Computed values

## lanthanum silver oxide La4Ag2O (I4/mmm)
HSE results
remark: doubtful: it includes the strain energy of another functional's geometry
formation energy: -0.93 eV per atom

## Hf2ZrSe4Te2 (Cm), sheet, 1 layer
r2SCAN+D3(BJ) results
formation energy: -1.29 eV per atom

## Ru2CoNi2Al3 (R3m)
r²SCAN results
formation energy: -0.51 eV per atom

## sodium gold oxide Na3AuO2 (P4_2/mnm)
r2SCAN+D3(BJ)-ATM results
formation energy: -1.22 eV per atom

## Sr2Si2S5O (I4/mmm)
r²SCAN results
formation energy: -1.31 eV per atom

## Ti3Ru2Fe (P4/mmm)
DFT-LDA results
remark: doubtful: it includes the strain energy of another functional's geometry
formation energy: -0.64 eV per atom

## intermetallic Fe2Ir (Cmcm)
HSE results
remark: not the ground state; doubtful: it includes the strain energy of another functional's geometry
formation energy: 0.22 eV per atom

## lanthanum silver fluoride La2AgF8 (C2/m)
r2SCAN+SOC results
remark: doubtful: it includes the strain energy of another functional's geometry
formation energy: -3.50 eV per atom

## Rh4CuNi3Al4 (Amm2)
N12 results
remark: doubtful: it relaxed to a cell whose proportions differ from the given one's by over 8%
formation energy: -0.24 eV per atom

## barium indium oxide Ba2In2O5 (C2/m)
MACE-MPA-0 (machine-learned potential) results
formation energy: -2.14 eV per atom

## intermetallic CoIrCu4In6 (C2/m)
vdW-DF results
remark: doubtful: it includes the strain energy of another functional's geometry
formation energy: 0.25 eV per atom

## magnesium vanadium oxide MgV2O6 (C2/m)
mBEEF results
formation energy: -2.68 eV per atom
measured: formation enthalpy -526.19 kcal/mol (298 K)